| compound | symmetry | method | remark | result |
|---|---|---|---|---|
| Pa-3 RuS2(100) on F-43m SiGe(110) | - | r2SCAN+rVV10 with HSE06 band edges | - | valence-band edge of RuS<sub>2</sub> above that of SiGe -1.39 eV; conduction-band edge of RuS<sub>2</sub> above that of SiGe -0.647 eV |
| In0.75Al0.25P0.9375Sb0.0625/Cd0.375Mg0.625S0.875Te0.125 on InP0.9375Sb0.0625(110) | - | HSE06 + spin-orbit coupling | - | valence-band edge of In<sub>0.75</sub>Al<sub>0.25</sub>P<sub>0.9375</sub>Sb<sub>0.0625</sub> above that of Cd<sub>0.375</sub>Mg<sub>0.625</sub>S<sub>0.875</sub>Te<sub>0.125</sub> 0.768 eV; calculated bandgap of In<sub>0.75</sub>Al<sub>0.25</sub>P<sub>0.9375</sub>Sb<sub>0.0625</sub> 1.36 eV; calculated bandgap of Cd<sub>0.375</sub>Mg<sub>0.625</sub>S<sub>0.875</sub>Te<sub>0.125</sub> 2.27 eV |
| Im-3m Na(100) on I4/mmm TaNi2(001) | - | r2SCAN+rVV10 | - | work per unit area to separate the interface into two free surfaces 1.82 J m⁻²; minimum distance across the interface d<sub>min</sub> 2.97 angstrom; contact potential difference Φ(Na) − Φ(TaNi<sub>2</sub>) -2.51 eV |
| MgSr<sub>2</sub>TeO<sub>6</sub> | C2/m, No. 12 | r2SCAN meta-GGA | - | E<sub>f</sub> -2.55 eV/atom |
| Pt(111) (Fm-3m)/Cu<sub>3</sub>AsS<sub>4</sub>(010) (Pmn2<sub>1</sub>) interface | - | r2SCAN+rVV10 | this method failed a lab check: work of separation | work per unit area to separate the interface into two free surfaces 1.69 J m⁻² |
| Ca<sub>2</sub>Ge(100) (Pnma)/SrCaSn(001) (Pnma) interface | - | r2SCAN+rVV10 | - | work per unit area to separate the interface into two free surfaces 1.17 J m⁻²; minimum distance across the interface d<sub>min</sub> 3.10 angstrom; interface dipole -0.242 eV |
| Zr(10-10) (P6<sub>3</sub>/mmc)/HfO<sub>2</sub>(10-1) (P2<sub>1</sub>/c) interface | - | r2SCAN+rVV10 | - | minimum distance across the interface d<sub>min</sub> 2.14 angstrom; interface dipole 0.980 eV |
| Fm-3m RbI(100) on C2/c BiVO4(010) | - | r2SCAN+rVV10 | - | work per unit area to separate the interface into two free surfaces 0.497 J m⁻²; minimum distance across the interface d<sub>min</sub> 2.91 angstrom; interface dipole -1.11 eV |